Simulation summary

amorphous ternary oxide containing gallium and zinc in a mole ratio of 5 to 1, O atom (bonded to 2 Ga and 1 Zn; 3.43 Å from the defect) at an O vacancy (charge +2; the missing O was bonded to 3 Ga; nearest metals Ga at 2.3 Å, Ga at 2.3 Å, Ga at 2.9 Å, Ga at 3.0 Å and Zn at 3.3 Å)
functional: r2SCAN
remark: such values missed their lab check; a learned potential made the glass; includes a lasting rearrangement of the glass
oxygen-17 quadrupolar coupling C_Q: 6.03 MHz
quadrupolar asymmetry: 0.39

amorphous oxide with a metal composition of In:Ga:Zn = 3:1:1, O atom (bonded to 1 In, 1 Ga and 1 Zn at 1.83 to 2.16 Å), non-defective cell, melt-quench realization 6
functional: r²SCAN with semicore states
remark: such values missed their lab check; a learned potential made the glass
oxygen-17 quadrupolar coupling C_Q: 2.96 MHz